Computed values

1. Sn2UF8 (C2/m, monoclinic): r2SCAN+rVV10 mean Bader charge (U) 2.87 e, mean Bader charge (Sn) 1.68 e, mean Bader charge (F) -0.78 e
2. ZrInKF6 (P-31c, trigonal): r2SCAN mean Bader charge (K) 0.91 e, mean Bader charge (In) 0.97 e, mean Bader charge (Zr) 2.86 e, mean Bader charge (F) -0.79 e
3. AuNb2 (P4/nmm, tetragonal): r2SCAN mean Bader charge (Nb) 0.41 e, mean Bader charge (Au) -0.83 e
4. SnCa3 (P63/mmc, hexagonal): r2SCAN mean Bader charge (Ca) 1.15 e, mean Bader charge (Sn) -2.71 e
5. Ag5LaBa2S6 (C2/m, monoclinic): r2SCAN mean Bader charge (Ag) 0.33 e, mean Bader charge (Ba) 1.49 e, mean Bader charge (La) 1.89 e, mean Bader charge (S) -1.09 e
6. AuKRbSb (Ama2, orthorhombic): r2SCAN+rVV10 mean Bader charge (Rb) 0.73 e, mean Bader charge (K) 0.76 e, mean Bader charge (Au) -0.70 e, mean Bader charge (Sb) -0.79 e
7. Ni2SbSe3 (R-3m): r2SCAN+rVV10 mean Bader charge (Ni) 0.29 e, mean Bader charge (Sb) 0.43 e, mean Bader charge (Se) -0.33 e
8. Ag2TiMg (Fm-3m, cubic): r2SCAN mean Bader charge (Mg) 1.57 e, mean Bader charge (Ti) 1.28 e, mean Bader charge (Ag) -1.42 e
9. KH3P2O6 (P21/c, monoclinic): r2SCAN mean Bader charge (K) 0.91 e, mean Bader charge (H) 0.67 e, mean Bader charge (P) 3.05 e, mean Bader charge (O) -1.50 e
10. GaMo5Nb6 (Immm, orthorhombic): r2SCAN mean Bader charge (Nb) 0.61 e, mean Bader charge (Mo) -0.60 e, mean Bader charge (Ga) -0.69 e
11. Pt3CoO6 (Cmmm, orthorhombic): r2SCAN+U mean Bader charge (Co) 1.43 e, mean Bader charge (Pt) 1.39 e, mean Bader charge (O) -0.93 e
12. GaSiTe3 (P-31m): r2SCAN+rVV10 mean Bader charge (Ga) 0.73 e, mean Bader charge (Si) 0.69 e, mean Bader charge (Te) -0.47 e
13. Al2ZnAu4Sr (R-3m, rhombohedral): r2SCAN mean Bader charge (Sr) 1.44 e, mean Bader charge (Au) -1.34 e, mean Bader charge (Zn) 0.62 e, mean Bader charge (Al) 1.66 e
14. C6H10MnN8O (P-1, triclinic): r2SCAN+rVV10 mean Bader charge (Mn) 1.56 e, mean Bader charge (C) 0.37 e, mean Bader charge (O) -1.28 e, mean Bader charge (N) -0.53 e, mean Bader charge (H) 0.17 e
15. AlCu5Pd2 (Pbam, orthorhombic): r2SCAN mean Bader charge (Pd) -0.88 e, mean Bader charge (Cu) -0.01 e, mean Bader charge (Al) 1.82 e
16. Sr3LaMn2W2O12 (P21): r2SCAN+U mean Bader charge (Sr) 1.63 e, mean Bader charge (La) 2.16 e, mean Bader charge (Mn) 1.56 e, mean Bader charge (W) 2.99 e, mean Bader charge (O) -1.34 e
17. GaInLa2 (Fm-3m, cubic): r2SCAN mean Bader charge (La) 1.20 e, mean Bader charge (In) -1.22 e, mean Bader charge (Ga) -1.18 e
18. La5IrGe2 (Pnma): r2SCAN mean Bader charge (La) 1.21 e, mean Bader charge (Ir) -2.23 e, mean Bader charge (Ge) -1.92 e
19. Ca2LaTaO6 (Pc): r2SCAN mean Bader charge (Ca) 1.59 e, mean Bader charge (La) 2.14 e, mean Bader charge (Ta) 2.99 e, mean Bader charge (O) -1.38 e
20. YPt6B2 (P6/mmm): r2SCAN mean Bader charge (Y) 1.95 e, mean Bader charge (Pt) -0.49 e, mean Bader charge (B) 0.51 e
21. Y2B5 (C2/c, monoclinic): r2SCAN mean Bader charge (Y) 1.63 e, mean Bader charge (B) -0.65 e
22. Ga2Ag3La (Cmmm, orthorhombic): r2SCAN mean Bader charge (La) 1.54 e, mean Bader charge (Ag) -0.44 e, mean Bader charge (Ga) -0.11 e
23. SnPdNiLaSb (P4/nmm, tetragonal): r2SCAN mean Bader charge (La) 1.55 e, mean Bader charge (Ni) -0.62 e, mean Bader charge (Pd) -0.58 e, mean Bader charge (Sn) -0.09 e, mean Bader charge (Sb) -0.27 e
24. CdSbP (C2, monoclinic): r2SCAN+rVV10 mean Bader charge (Cd) 0.53 e, mean Bader charge (Sb) 0.00 e, mean Bader charge (P) -0.53 e
25. Ba4RhAg (C2/c): r2SCAN mean Bader charge (Ba) 0.92 e, mean Bader charge (Rh) -2.07 e, mean Bader charge (Ag) -1.61 e
26. C20H28N2O10 (P-1): r2SCAN+rVV10 mean Bader charge (C) 0.36 e, mean Bader charge (H) 0.28 e, mean Bader charge (O) -1.25 e, mean Bader charge (N) -1.33 e
27. ErPaN2Se (I4mm): r2SCAN mean Bader charge (Er) 1.97 e, mean Bader charge (Pa) 2.50 e, mean Bader charge (N) -1.59 e, mean Bader charge (Se) -1.28 e
28. Ga4Ir5Mg (P4/mmm, tetragonal): r2SCAN mean Bader charge (Mg) 1.63 e, mean Bader charge (Ir) -1.04 e, mean Bader charge (Ga) 0.89 e
29. Ga4Pt2ScCa (Amm2, orthorhombic): r2SCAN mean Bader charge (Ca) 1.37 e, mean Bader charge (Sc) 1.62 e, mean Bader charge (Pt) -1.63 e, mean Bader charge (Ga) 0.07 e
30. Zn2AuAg3Mg3 (P-62m, hexagonal): r2SCAN mean Bader charge (Mg) 1.56 e, mean Bader charge (Ag) -0.77 e, mean Bader charge (Au) -1.80 e, mean Bader charge (Zn) -0.27 e
31. In2Ni3La (P-62m, hexagonal): r2SCAN mean Bader charge (La) 1.44 e, mean Bader charge (Ni) -0.47 e, mean Bader charge (In) -0.02 e
32. PtPdNi2 (Pmmm, orthorhombic): r2SCAN mean Bader charge (Ni) 0.35 e, mean Bader charge (Pd) -0.22 e, mean Bader charge (Pt) -0.48 e